First-principles data

Hf2PdN (P6_3/mmc) | MS2 | formation enthalpy: -1.2 eV/atom
K2Li2SnSe4 (C2/m) | WC | formation enthalpy: -1.0 eV/atom
MgYAu2Zn2 (P-3m1) | mBEEF | formation enthalpy: -0.7 eV/atom
ZrRhPdAu (Pmmm) | HSE06 | formation enthalpy: -0.9 eV/atom